CCSD(T)//ωB97X-D3(BJ) predicts that the gas-phase dissociative electron attachment e⁻ + Mg(NH2) → Mg + NH2⁻ (remark: not checked against measurements) has a thermochemical threshold energy at 0 K of 1.21 eV.
PBEsol predicts that the asymmetric 27.8° grain boundary (2 -8 7)/(-10 4 1) (Σ13) in fluorite CoSi2 (remark: not checked against measurements; a lower structure may exist) has a grain boundary energy of 1.29 J/m².
HSE06 ΔSCF predicts that an O atom (bonded to 1 H at 0.99 Å, 1 Ga at 1.96 Å, 1 Zn at 2.24 Å and 1 In at 2.47 Å; bonded to the added H; 4.0 Å into the amorphous InGa3Zn2O8 from the interface) at W on Ga's site with added H (charge +4; 2.8 Å into the amorphous InGa3Zn2O8 from the interface) in a stack of amorphous InGa3Zn2O8 with an amorphous Al2O3 overlayer (remark: atoms' shifts narrowly missed their lab check; one small model of the interface; includes a wider rearrangement of the stack; a lower structure may be missing) has a core-level O 1s binding-energy shift (relative to the same atom without the defect) of 2.27 eV.
B2GP-PLYP-D3(BJ)//ωB97X-D3(BJ) gives the scission of a free C2H6 molecule yielding two separate CH3 fragments (parent molecule: ethane) (remark: not checked against measurements) a bond dissociation energy at 0 K of 3.71 eV.
B3LYP-D4/C-PCM predicts that the intermediate in the aqueous cleavage of the Si-C bond of Si(OH)F2-CH3 (a cluster model of a low-k organosilicate) by acid hydrolysis with H3O⁺ (3 further explicit waters, etchant at 1 mol/L, associative path; at this point: adduct) has a Si-C distance (bond to the leaving group) of 1.846 Å.
r²SCAN+rVV10 predicts that polar orthorhombic (Pca21) ZrO2 with Sc on 6.25% of the cation sites and compensating vacancies on 1.56% of the O sites (stress-free, one quasi-random Zr30Sc2O63 cell) (remark: not checked against measurements) has a lattice constant a of 5.260 Å, a lattice constant b of 5.060 Å and a lattice constant c of 5.094 Å.
LDA gives Hf0.5Zr0.5O2:Zn (Pca2₁, 3.12% cation-site substitution, 1.56% of O sites vacant for charge balance) ((001) film at +2% biaxial strain, one quasi-random Zr16Hf15ZnO63 cell, single domain, axis 1 the long one and 3 along the polarization as counted from fluorite) (remark: not checked against measurements) an elastic constant C44 of 79 GPa, an elastic constant C55 of 75 GPa and an elastic constant C66 of 105 GPa.
r²SCAN+rVV10 predicts that a free-standing (100) film of 6 cation layers cut from cubic (Fm-3m) HfO2 (bare, held to its symmetry) (remark: not checked against measurements; keeps its phase only while its symmetry is held) has a mean bond length of O bound to 2 cations (at the surface) of 1.95 Å, a mean Bader charge of O bound to 2 cations (at the surface) of -1.20 e, a mean bond length of O bound to 4 cations (at the surface) of 2.24 Å and a mean Bader charge of O bound to 4 cations (at the surface) of -1.39 e.
RPBE gives N impurity at the bcc Mo Σ7 (321)[-111] symmetric tilt GB (one solute atom per 0.93 nm²) (remark: only its sign in r2SCAN was checked against measurements) a Rice-Wang change in the work of separation per solute atom (negative if embrittling) (solute at its most stable site on either fracture surface) of -0.73 eV.
PBEsol gives HfO2:Y (Pca2₁, 12.5% cation-site substitution, 3.12% of O sites vacant for charge balance) ((111) film at 0% biaxial strain, one quasi-random Hf28Y4O62 cell, single domain, axis 1 the long one and 3 along the polarization as counted from fluorite) (remark: not checked against measurements) an elastic constant C44 of 73 GPa, an elastic constant C55 of 54 GPa and an elastic constant C66 of 99 GPa.
r²SCAN with a full core hole predicts that an O atom (neighbours Ga at 1.87 Å (which has 4 O), Ga at 2.01 Å (5 O), Zn at 2.06 Å (4 O), Zn at 2.08 Å (4 O)) in a-InGaZnO (In:Ga:Zn = 1:1:4) (defect-free, quenched sample 2, 1 eV broadening, energy scale calibrated to ZnO's measured peak) (remark: not checked against measurements; a learned potential made the glass) has a peak cross-section of the O K-edge absorption (1st of 2 peaks) of 1.26 Mb and a peak cross-section of the O K-edge absorption (2nd of 2 peaks) of 1.24 Mb.
rev-vdW-DF2//r²SCAN+rVV10 predicts that O3 adsorbate on dimerized Si0.5Ge0.5(100), 2×1 reconstruction, every dimer atom carrying exactly one H (coverage 0.82 per nm², intact) (remark: not checked against measurements; one random arrangement of the alloy; at best metastable, as a reacted form is lower in r2SCAN+rVV10; a bond of the surface opens) has an adsorption energy (negative if bound) of -2.77 eV.
r2SCAN gives an O atom (bonded to 2 In and 1 Ga; 2.39 Å from the defect) at an O vacancy holding one H (charge -1; as H on metal; the missing O was bonded to 2 Ga and 1 Zn; nearest metals Zn at 1.6 Å, Ga at 1.8 Å, Ga at 1.9 Å, Zn at 3.2 Å and In at 3.3 Å) in amorphous InGaZnO4 (remark: not checked against measurements; a learned potential made the glass; it may ionize in a larger cell; metals trap two of the electrons, and in HSE06 such forms are almost never as stable as charge +1; without the cell's charged background, about 0.2 eV higher per unit of positive charge; with the core hole its sign may differ) an initial-state O 1s binding-energy shift (relative to its element's mean in the defect-free film) of 0.28 eV and an initial-state O 1s binding-energy shift (relative to the same atom without the defect) of 0.11 eV.
rev-vdW-DF2 gives the transition state for diffusion of H into the Ni/Si-terminated NiSi(111) surface (axes b < a < c, the most weakly bound atom of an adsorbed layer of 10.4 H atoms/nm² (8 per cell), with the others left on the surface, between its most stable site on the surface and that up to 2.15 Å deep) a largest displacement of a host atom (in the cell, from all its H atoms together) of 1.36 Å and a strain energy of the host lattice (in the cell, from all its H atoms together) of 1.21 eV.
LDA on r²SCAN+rVV10 geometries predicts that the 180-degree domain wall lying in (010) in ferroelectric Pca21 ZrO2 (with the tetragonal pattern kept and the polar layers in register, strained across the polar axis by 0% along a and -1.5% along b) (remark: not checked against measurements) has a wall energy of 350.9 mJ/m² and a barrier for the whole wall to move one step (with oxygen staying in its cation tetrahedron) of 51.3 mJ/m².
r2SCAN predicts that bismuth-doped Si3Ge (P-4m2) containing 7.5×10²⁰ cm⁻³ of substitutional Bi_Si (2.08% of that sublattice) (ordered alloy, periodic array of neutral dopants, site beside 2 Si and 2 Ge, at the undoped r2SCAN lattice, site symmetry mm2, no spin-orbit coupling) (remark: the same calculation in HSE06 missed its lab check; another form is close in energy, and other methods may prefer it) has an optical effective mass (undoped host with as many electrons in rigid bands) of 0.444 m_e and a unscreened plasma energy (undoped host with as many electrons in rigid bands) of 1.53 eV.